With HISS, we obtain for a carbon self-interstitial in 4H-SiC (net spin 0 μB at charge +2 and 1 μB at charge +1) (remark: such barriers missed their lab check, and real ones can be far lower) a Marcus capture barrier (electron capture at charge +2) of 1.54 eV, a classical capture barrier from the configuration-coordinate curves (hole capture at charge +1) of 0.16 eV and a Marcus capture barrier (hole capture at charge +1) of 0.14 eV.
With HISS, we obtain for hafnium-site sodium in monoclinic HfO₂ (net spin 1 μB at charge -2 and 0 μB at charge -3) (remark: one charge is never the lowest (negative U); the host also self-traps holes; such barriers missed their lab check, and real ones can be far lower) a Marcus capture barrier (hole capture at charge -3) of 0.01 eV.
Calculations on a defect pair of sodium at an interstitial site and a substitutional platinum atom in Si (net spin 0 μB at charge +1 and 1 μB at charge 0) with DFT-r2SCAN (remark: the spin is unsure; other motions may carry the capture; the carrier changes its orbital on the way; such barriers missed their lab check, and real ones can be far lower) yield a Marcus capture barrier (hole capture at charge 0) of 0.11 eV.
Calculations on a substitutional titanium atom in Ge (net spin 0 μB at charge 0 and 1 μB at charge -1) with DFT-HSE06 (remark: such barriers missed their lab check, and real ones can be far lower) yield a Marcus capture barrier (electron capture at charge 0) of 1.12 eV, a classical capture barrier from the configuration-coordinate curves (hole capture at charge -1) of 0.82 eV and a Marcus capture barrier (hole capture at charge -1) of 0.88 eV.
With DD-r2SCAN, we obtain for gallium-site lead in GaN (net spin 0 μB at charge +1 and 1 μB at charge 0) (remark: such barriers missed their lab check, and real ones can be far lower) a Marcus capture barrier (electron capture at charge +1) of 0.00 eV, a classical capture barrier from the configuration-coordinate curves (hole capture at charge 0) of 1.74 eV and a Marcus capture barrier (hole capture at charge 0) of 1.73 eV.
With DFT-r2SCAN, we obtain for iron at an interstitial site in beta-Si₃N₄ (net spin 2 μB at charge 0 and 3 μB at charge -1, in a metastable form at charge 0) (remark: a lower electronic state was found; such barriers missed their lab check, and real ones can be far lower) a Marcus capture barrier (electron capture at charge 0) of 1.16 eV and a Marcus capture barrier (hole capture at charge -1) of 0.52 eV.
Calculations on zirconium-site mercury in monoclinic ZrO₂ [P2₁/c, monoclinic] (net spin 1 μB at charge -1 and 0 μB at charge -2) with DD-r2SCAN (remark: one charge is never the lowest (negative U); the carrier changes its orbital on the way; the host also self-traps holes; such barriers missed their lab check, and real ones can be far lower) yield a Marcus capture barrier (hole capture at charge -2) of 0.16 eV.
Calculations on a vacancy of P in zinc-blende InP [F-43m] (net spin 0 μB at charge +3 and 1 μB at charge +2) with DD-r2SCAN (remark: one charge is never the lowest (negative U); such barriers missed their lab check, and real ones can be far lower) yield a Marcus capture barrier (electron capture at charge +3) of 0.16 eV, a classical capture barrier from the configuration-coordinate curves (hole capture at charge +2) of 0.01 eV and a Marcus capture barrier (hole capture at charge +2) of 0.00 eV.
With DFT-r2SCAN, we obtain for nitrogen-site silicon in AlN (net spin 2 μB at charge +3 and 3 μB at charge +2) (remark: one charge is never the lowest (negative U); the spin is unsure; a lower electronic state was found; one vibration describes it poorly; such barriers missed their lab check, and real ones can be far lower) a Marcus capture barrier (electron capture at charge +3) of 0.79 eV, a classical capture barrier from the configuration-coordinate curves (hole capture at charge +2) of 0.20 eV and a Marcus capture barrier (hole capture at charge +2) of 0.14 eV.
Calculations on a silicon self-interstitial in α-quartz SiO₂ (net spin 0 μB at charge +2 and 1 μB at charge +1, in a metastable form at charge +1) with HISS (remark: one vibration describes it poorly; such barriers missed their lab check, and real ones can be far lower) yield a Marcus capture barrier (electron capture at charge +2) of 0.41 eV.
With HISS, we obtain for a gallium vacancy defect in monoclinic Ga₂O₃ (on the Ga site with 4 O neighbours at a mean 1.84 Å, net spin 2 μB at charge -1 and 1 μB at charge -2, in a metastable form at charge -1) (remark: one charge is never the lowest (negative U); the host also self-traps holes; such barriers missed their lab check, and real ones can be far lower) a Marcus capture barrier (hole capture at charge -2) of 0.07 eV.
Calculations on gallium-site technetium in monoclinic InGaZnO₄ [P2/m, monoclinic] (with its cations ordered, net spin 3 μB at charge +1 and 4 μB at charge 0) with DFT-r2SCAN (remark: one charge would lose its carrier to a band; from an extrapolated curve; such barriers missed their lab check, and real ones can be far lower) yield a Marcus capture barrier (electron capture at charge +1) of 0.35 eV and a Marcus capture barrier (hole capture at charge 0) of 0.14 eV.
Calculations on a substitutional nickel atom in cubic diamond (C) (net spin 1 μB at charge +1 and 2 μB at charge 0) with DD-r2SCAN (remark: the spin is unsure; such barriers missed their lab check, and real ones can be far lower) yield a Marcus capture barrier (hole capture at charge 0) of 1.90 eV.
Calculations on silicon-site palladium in zinc-blende Si₀.₅Ge₀.₅ (an ordered alloy, net spin 0 μB at charge 0 and 1 μB at charge -1) with HISS (remark: the same atoms are lower as another defect; the spin is unsure; other motions may carry the capture; the carrier changes its orbital on the way; such barriers missed their lab check, and real ones can be far lower) yield a Marcus capture barrier (hole capture at charge -1) of 0.69 eV.